Formula & Space group & Theory & Directional harmonic mean hole mass ⟨1/m_h*⟩⁻¹ [m_0] & Arithmetic mean of the Voigt and Reuss shear moduli [GPa] & Hill-averaged Young's modulus [GPa] & Second-order elastic constant C11 [GPa] & Second-order elastic constant C12 [GPa] \\
\hline
TiBa3Se5 & No. 140 & PBEsol & 0.465 & 21.87 & 55.01 & 55.65 & 22.46 \\